{"compound": "cubic iridium", "space_group": "Fm-3m, #225", "system": "diffusion of interstitial Ar", "method": "PBEsol + harmonic transition-state theory on rescaled r²SCAN geometries and vibrations", "remark": "not checked against measurements; the small cell strains the interstitial, raising its energy; the small cell strains the saddle, raising its energy; most of the impurity would be trapped at vacancies, so a measured diffusivity would be lower", "log10 of the diffusion coefficient in m²/s at 100 °C": -19.4, "log10 of the diffusion coefficient in m²/s at 400 °C": -13.5, "log10 of the diffusion coefficient in m²/s at 800 °C": -10.7, "diffusion activation energy Q (from the slope of the Arrhenius plot at 400 °C) [eV]": 0.99, "base-10 logarithm of the Arrhenius prefactor for diffusion in m²/s at 400 °C": -6.1}
{"compound": "hexagonal cobalt", "space_group": "P63/mmc, #194", "system": "diffusion of interstitial P, ferromagnetic, D along [001], the slowest direction", "method": "RPBE + harmonic transition-state theory", "remark": "not checked against measurements; most of the impurity would be trapped at vacancies, so a measured diffusivity would be lower", "log10 of the diffusion coefficient in m²/s at 100 °C": -16.2, "log10 of the diffusion coefficient in m²/s at 400 °C": -12.0, "log10 of the diffusion coefficient in m²/s at 800 °C": -10.0, "diffusion activation energy Q (from the slope of the Arrhenius plot at 400 °C) [eV]": 0.71, "base-10 logarithm of the Arrhenius prefactor for diffusion in m²/s at 400 °C": -6.6}
{"compound": "V2AlC", "space_group": "P63/mmc", "system": "Cl migration by the interstitial mechanism, in the slowest direction, along [001]", "method": "PBEsol + harmonic transition-state theory on rescaled r²SCAN geometries and vibrations", "remark": "not checked against measurements; one saddle of the network is mostly a move of host atoms, with an assumed prefactor; most of the impurity would be trapped at vacancies, so a measured diffusivity would be lower", "log10 of the diffusion coefficient in m²/s at 100 °C": -67.6, "log10 of the diffusion coefficient in m²/s at 400 °C": -39.9, "log10 of the diffusion coefficient in m²/s at 800 °C": -27.1, "diffusion activation energy Q (from the slope of the Arrhenius plot at 400 °C) [eV]": 4.60, "base-10 logarithm of the Arrhenius prefactor for diffusion in m²/s at 400 °C": -5.4}
{"compound": "one chlorine atom introduced into the amorphous Ru70Ta30 structure", "system": "average over simulation cells, without tunneling correction", "method": "PBEsol + harmonic transition-state theory on rescaled r²SCAN geometries and vibrations", "remark": "not checked against measurements; a most stable site has a host atom moved to another place, and a lower one may have been missed; an unconverged hop may be higher; for H in metallic glasses such barriers are mostly above the measured ones; a learned potential made the glass; may be off by several orders of magnitude", "log10 of the diffusion coefficient in m²/s at 25 °C": -38.7, "log10 of the diffusion coefficient in m²/s at 100 °C": -32.3, "log10 of the diffusion coefficient in m²/s at 400 °C": -21.0}
{"compound": "Cu", "space_group": "Fm-3m", "system": "Br migration by the interstitial mechanism, on the way Br takes a site of Cu and pushes that atom out", "method": "RPBE + harmonic transition-state theory on rescaled r²SCAN geometries and vibrations", "remark": "not checked against measurements; the small cell strains the interstitial, raising its energy; the small cell strains the saddle, raising its energy; one saddle of the network is mostly a move of host atoms, with an assumed prefactor; one hop wasn't confirmed by a DFT saddle, so a barrier may be higher; most of the impurity would be trapped at vacancies, so a measured diffusivity would be lower", "log10 of the diffusion coefficient in m²/s at 100 °C": -10.5, "log10 of the diffusion coefficient in m²/s at 400 °C": -9.3, "log10 of the diffusion coefficient in m²/s at 800 °C": -8.7, "diffusion activation energy Q (from the slope of the Arrhenius plot at 400 °C) [eV]": 0.20, "base-10 logarithm of the Arrhenius prefactor for diffusion in m²/s at 400 °C": -7.8}
{"compound": "cubic tungsten", "space_group": "Pm-3n, #223", "system": "diffusion of interstitial B", "method": "PBEsol + harmonic transition-state theory on rescaled r²SCAN geometries and vibrations", "remark": "the same calculation in r2SCAN missed its lab check on diffusivities", "log10 of the diffusion coefficient in m²/s at 100 °C": -15.4, "log10 of the diffusion coefficient in m²/s at 400 °C": -11.5, "log10 of the diffusion coefficient in m²/s at 800 °C": -9.7, "diffusion activation energy Q (from the slope of the Arrhenius plot at 400 °C) [eV]": 0.65, "base-10 logarithm of the Arrhenius prefactor for diffusion in m²/s at 400 °C": -6.6}
{"compound": "NbB2", "space_group": "P6/mmm", "system": "O migration by the interstitial mechanism, in the slowest direction, along [001]", "method": "r²SCAN+rVV10 + harmonic transition-state theory on rescaled r²SCAN geometries and vibrations", "remark": "not checked against measurements; the real crystal is probably full of vacancies, unlike this ideal one; most of the impurity would be trapped at vacancies, so a measured diffusivity would be lower", "log10 of the diffusion coefficient in m²/s at 100 °C": -23.6, "log10 of the diffusion coefficient in m²/s at 400 °C": -15.8, "log10 of the diffusion coefficient in m²/s at 800 °C": -12.2, "diffusion activation energy Q (from the slope of the Arrhenius plot at 400 °C) [eV]": 1.29, "base-10 logarithm of the Arrhenius prefactor for diffusion in m²/s at 400 °C": -6.2}
{"compound": "hexagonal Ti2AlN", "space_group": "P63/mmc, #194", "system": "diffusion of interstitial C, resting configuration: C substituting for N, displaced N atom pushed off its site, minimum-diffusivity direction [001]", "method": "r²SCAN + harmonic transition-state theory", "remark": "not checked against measurements; the lowest interstitial has a host atom off its site, which may take a high barrier to reach; in the undisturbed crystal it would dissolve less, bind to vacancies more strongly and perhaps move faster; reaching this path from the most stable site may cost more", "log10 of the diffusion coefficient in m²/s at 100 °C": -69.1, "log10 of the diffusion coefficient in m²/s at 400 °C": -40.9, "log10 of the diffusion coefficient in m²/s at 800 °C": -27.8, "diffusion activation energy Q (from the slope of the Arrhenius plot at 400 °C) [eV]": 4.69, "base-10 logarithm of the Arrhenius prefactor for diffusion in m²/s at 400 °C": -5.8}
{"compound": "tetragonal iridium dioxide", "space_group": "P42/mnm, #136", "system": "diffusion of interstitial P, slowest axis, ∥ (001) plane", "method": "r²SCAN + harmonic transition-state theory", "remark": "not checked against measurements; one saddle of the network is mostly a move of host atoms, with an assumed prefactor; most of the impurity would be trapped at vacancies, so a measured diffusivity would be lower; reaching this path from the most stable site may cost more", "log10 of the diffusion coefficient in m²/s at 100 °C": -45.7, "log10 of the diffusion coefficient in m²/s at 400 °C": -28.0, "log10 of the diffusion coefficient in m²/s at 800 °C": -19.8, "diffusion activation energy Q (from the slope of the Arrhenius plot at 400 °C) [eV]": 2.94, "base-10 logarithm of the Arrhenius prefactor for diffusion in m²/s at 400 °C": -6.0}
{"compound": "an extra F atom in amorphous TiN", "system": "mean over cells, no tunneling", "method": "RPBE + harmonic transition-state theory on rescaled r²SCAN geometries and vibrations", "remark": "not checked against measurements; the glass itself settled at a site, which makes this unsure; a most stable site has a host atom moved to another place, and a lower one may have been missed; a cell of the glass isn't fully settled; the settled glass's own saddles weren't calculated, which makes the barrier unsure; for H in metallic glasses such barriers are mostly above the measured ones; a learned potential made the glass; may be off by several orders of magnitude", "log10 of the diffusion coefficient in m²/s at 25 °C": -62.7, "log10 of the diffusion coefficient in m²/s at 100 °C": -51.5, "log10 of the diffusion coefficient in m²/s at 400 °C": -31.6}
{"compound": "tetragonal ruthenium(IV) oxide", "space_group": "P42/mnm, #136", "system": "diffusion of interstitial C, slowest axis, ∥ (001) plane", "method": "r²SCAN + harmonic transition-state theory", "remark": "not checked against measurements; run without spin, though r2SCAN would give the crystal moments; one hop wasn't confirmed by a DFT saddle, so a barrier may be higher; most of the impurity would be trapped at vacancies, so a measured diffusivity would be lower", "log10 of the diffusion coefficient in m²/s at 100 °C": -24.9, "log10 of the diffusion coefficient in m²/s at 400 °C": -16.6, "log10 of the diffusion coefficient in m²/s at 800 °C": -12.9, "diffusion activation energy Q (from the slope of the Arrhenius plot at 400 °C) [eV]": 1.35, "base-10 logarithm of the Arrhenius prefactor for diffusion in m²/s at 400 °C": -6.5}
{"compound": "hexagonal titanium", "space_group": "P63/mmc, #194", "system": "diffusion of interstitial N, slowest direction, parallel to [001]", "method": "PBEsol + harmonic transition-state theory on rescaled r²SCAN geometries and vibrations", "remark": "the same calculation in r2SCAN missed its lab check on diffusivities", "log10 of the diffusion coefficient in m²/s at 100 °C": -38.1, "log10 of the diffusion coefficient in m²/s at 400 °C": -23.7, "log10 of the diffusion coefficient in m²/s at 800 °C": -17.1, "diffusion activation energy Q (from the slope of the Arrhenius plot at 400 °C) [eV]": 2.39, "base-10 logarithm of the Arrhenius prefactor for diffusion in m²/s at 400 °C": -5.9}
{"compound": "cubic trimolybdenum silicide", "space_group": "Pm-3n, #223", "system": "diffusion of interstitial Br", "method": "r²SCAN+rVV10 + harmonic transition-state theory on rescaled r²SCAN geometries and vibrations", "remark": "not checked against measurements; the small cell strains the interstitial, raising its energy; the small cell strains the saddle, raising its energy; most of the impurity would be trapped at vacancies, so a measured diffusivity would be lower", "log10 of the diffusion coefficient in m²/s at 100 °C": -8.6, "log10 of the diffusion coefficient in m²/s at 400 °C": -7.9, "log10 of the diffusion coefficient in m²/s at 800 °C": -7.6, "diffusion activation energy Q (from the slope of the Arrhenius plot at 400 °C) [eV]": 0.12, "base-10 logarithm of the Arrhenius prefactor for diffusion in m²/s at 400 °C": -7.0}
{"compound": "cubic purple gold", "space_group": "Fm-3m, #225", "system": "diffusion of interstitial Br", "method": "r²SCAN + harmonic transition-state theory", "remark": "not checked against measurements; the lowest interstitial has a host atom off its site, which may take a high barrier to reach; in the undisturbed crystal it would dissolve less, bind to vacancies much more strongly and perhaps move faster; the barrier differs much at the rougher settings that chose the path; most of the impurity would be trapped at vacancies, so a measured diffusivity would be lower; reaching this path from the most stable site may cost more", "log10 of the diffusion coefficient in m²/s at 100 °C": -17.5, "log10 of the diffusion coefficient in m²/s at 400 °C": -13.0, "log10 of the diffusion coefficient in m²/s at 800 °C": -10.9, "diffusion activation energy Q (from the slope of the Arrhenius plot at 400 °C) [eV]": 0.75, "base-10 logarithm of the Arrhenius prefactor for diffusion in m²/s at 400 °C": -7.3}
{"compound": "tetragonal Nb4N3", "space_group": "I4/mmm, #139", "system": "diffusion of interstitial F, ground state F on an N site with that N atom ejected, along the fastest direction, nearly isotropic", "method": "PBEsol + harmonic transition-state theory on rescaled r²SCAN geometries and vibrations", "remark": "not checked against measurements; the lowest interstitial has a host atom off its site, which may take a high barrier to reach; most of the impurity would be trapped at vacancies, so a measured diffusivity would be lower", "log10 of the diffusion coefficient in m²/s at 100 °C": -50.5, "log10 of the diffusion coefficient in m²/s at 400 °C": -31.0, "log10 of the diffusion coefficient in m²/s at 800 °C": -22.0, "diffusion activation energy Q (from the slope of the Arrhenius plot at 400 °C) [eV]": 3.23, "base-10 logarithm of the Arrhenius prefactor for diffusion in m²/s at 400 °C": -6.8}
{"compound": "tetragonal Ru2Al3", "space_group": "I4/mmm, #139", "system": "diffusion of interstitial B, slowest direction, parallel to [001]", "method": "r²SCAN + harmonic transition-state theory", "remark": "not checked against measurements", "log10 of the diffusion coefficient in m²/s at 100 °C": -35.4, "log10 of the diffusion coefficient in m²/s at 400 °C": -22.1, "log10 of the diffusion coefficient in m²/s at 800 °C": -15.9, "diffusion activation energy Q (from the slope of the Arrhenius plot at 400 °C) [eV]": 2.22, "base-10 logarithm of the Arrhenius prefactor for diffusion in m²/s at 400 °C": -5.5}
{"compound": "orthorhombic titanium disilicide", "space_group": "Fddd, #70", "system": "diffusion of interstitial P, in its equilibrium configuration P kicks out a host Si and occupies its site, along the fastest diffusion direction [100], axes chosen with a shortest and c longest", "method": "r²SCAN + harmonic transition-state theory", "remark": "not checked against measurements; the lowest interstitial has a host atom off its site, which may take a high barrier to reach; in the undisturbed crystal it would dissolve less, bind to vacancies more strongly and perhaps move faster; one saddle of the network is mostly a move of host atoms, with an assumed prefactor; an unconverged hop may be higher; most of the impurity would be trapped at vacancies, so a measured diffusivity would be lower", "log10 of the diffusion coefficient in m²/s at 100 °C": -13.8, "log10 of the diffusion coefficient in m²/s at 400 °C": -11.3, "log10 of the diffusion coefficient in m²/s at 800 °C": -10.3, "diffusion activation energy Q (from the slope of the Arrhenius plot at 400 °C) [eV]": 0.38}
{"compound": "cubic cobalt aluminide", "space_group": "Pm-3m, #221", "system": "diffusion of interstitial He", "method": "PBEsol + harmonic transition-state theory on rescaled r²SCAN geometries and vibrations", "remark": "not checked against measurements; run without spin, though r2SCAN would give the crystal moments; the barrier differs much at the rougher settings that chose the path; most of the impurity would be trapped at vacancies, so a measured diffusivity would be lower", "log10 of the diffusion coefficient in m²/s at 100 °C": -10.4, "log10 of the diffusion coefficient in m²/s at 400 °C": -8.4, "log10 of the diffusion coefficient in m²/s at 800 °C": -7.5, "diffusion activation energy Q (from the slope of the Arrhenius plot at 400 °C) [eV]": 0.33, "base-10 logarithm of the Arrhenius prefactor for diffusion in m²/s at 400 °C": -6.0}
{"compound": "hexagonal tantalum mononitride", "space_group": "P-6m2, #187", "system": "diffusion of interstitial Ar, in its stable configuration Ar displaces N and occupies its site, along [001], where diffusion is fastest", "method": "RPBE + harmonic transition-state theory on rescaled r²SCAN geometries and vibrations", "remark": "not checked against measurements; the small cell strains the interstitial, raising its energy; a lower, broken-up form of the interstitial isn't counted; the small cell strains the saddle, raising its energy; a lower path may have been missed; most of the impurity would be trapped at vacancies, so a measured diffusivity would be lower; reaching this path from the most stable site may cost more", "log10 of the diffusion coefficient in m²/s at 100 °C": -39.1, "log10 of the diffusion coefficient in m²/s at 400 °C": -24.8, "log10 of the diffusion coefficient in m²/s at 800 °C": -18.2, "diffusion activation energy Q (from the slope of the Arrhenius plot at 400 °C) [eV]": 2.37, "base-10 logarithm of the Arrhenius prefactor for diffusion in m²/s at 400 °C": -7.0}
{"compound": "one nitrogen atom introduced into the amorphous Ta50C25N25 structure", "system": "average over simulation cells, without tunneling correction", "method": "PBEsol + harmonic transition-state theory on rescaled r²SCAN geometries and vibrations", "remark": "not checked against measurements; a most stable site has a host atom moved to another place, and a lower one may have been missed; a cell of the glass isn't fully settled; the settled glass's own saddles weren't calculated, which makes the barrier unsure; leaves out a cell with no converged saddle; exchange with the host's own atoms wasn't searched, and may be easier; for H in metallic glasses such barriers are mostly above the measured ones; a learned potential made the glass; may be off by several orders of magnitude", "log10 of the diffusion coefficient in m²/s at 25 °C": -61.8, "log10 of the diffusion coefficient in m²/s at 100 °C": -50.7, "log10 of the diffusion coefficient in m²/s at 400 °C": -31.0}
{"compound": "tetragonal titanium aluminide", "space_group": "P4/mmm, #123", "system": "diffusion of interstitial He, slowest axis, ∥ (001) plane", "method": "PBEsol + harmonic transition-state theory on rescaled r²SCAN geometries and vibrations", "remark": "not checked against measurements; run without spin, though r2SCAN would give the crystal moments; most of the impurity would be trapped at vacancies, so a measured diffusivity would be lower", "log10 of the diffusion coefficient in m²/s at 100 °C": -10.1, "log10 of the diffusion coefficient in m²/s at 400 °C": -8.5, "log10 of the diffusion coefficient in m²/s at 800 °C": -7.7, "diffusion activation energy Q (from the slope of the Arrhenius plot at 400 °C) [eV]": 0.27, "base-10 logarithm of the Arrhenius prefactor for diffusion in m²/s at 400 °C": -6.4}
{"compound": "an extra C atom in amorphous Ti42Si8N50", "system": "mean over cells, no tunneling", "method": "r²SCAN + harmonic transition-state theory", "remark": "not checked against measurements; the glass itself settled at a saddle, which makes this unsure; a most stable site has a host atom moved to another place, and a lower one may have been missed; for H in metallic glasses such barriers are mostly above the measured ones; a learned potential made the glass; may be off by several orders of magnitude", "log10 of the diffusion coefficient in m²/s at 25 °C": -66.4, "log10 of the diffusion coefficient in m²/s at 100 °C": -54.4, "log10 of the diffusion coefficient in m²/s at 400 °C": -33.1}
{"compound": "one oxygen atom introduced into the amorphous Ti42Si8N50 structure", "system": "average over simulation cells, without tunneling correction", "method": "r²SCAN + harmonic transition-state theory", "remark": "not checked against measurements; the glass itself settled at a site, which makes this unsure; a saddle's energy may be too low, if the glass itself settled; a most stable site has a host atom moved to another place, and a lower one may have been missed; for H in metallic glasses such barriers are mostly above the measured ones; a learned potential made the glass; may be off by several orders of magnitude", "log10 of the diffusion coefficient in m²/s at 25 °C": -60.2, "log10 of the diffusion coefficient in m²/s at 100 °C": -49.4, "log10 of the diffusion coefficient in m²/s at 400 °C": -30.3}
{"compound": "trigonal tantalum hemicarbide", "space_group": "P-3m1, #164", "system": "diffusion of interstitial B, along the fastest diffusion direction, in the (001) plane", "method": "r²SCAN + harmonic transition-state theory", "remark": "not checked against measurements; one saddle of the network is mostly a move of host atoms, with an assumed prefactor; a lower path may have been missed", "log10 of the diffusion coefficient in m²/s at 100 °C": -55.9, "log10 of the diffusion coefficient in m²/s at 400 °C": -33.6, "log10 of the diffusion coefficient in m²/s at 800 °C": -23.3, "diffusion activation energy Q (from the slope of the Arrhenius plot at 400 °C) [eV]": 3.71, "base-10 logarithm of the Arrhenius prefactor for diffusion in m²/s at 400 °C": -5.9}